Calculated properties

Task: estimate the HSE06 hybrid DFT result for As on Ga's site near the interface of Al2O3 on As-terminated In0.5Ga0.5As(001) (8.4 Å into the In0.5Ga0.5As from interface 2, the lower As-terminated (001) face of In0.5Ga0.5As against Al2O3, at a site bonded to 4 As) (remark: one site in one model; this method missed its lab check).
Answer: isotropic HFCC (75As) of the atom with the largest spin population, charge state +1 231.6 MHz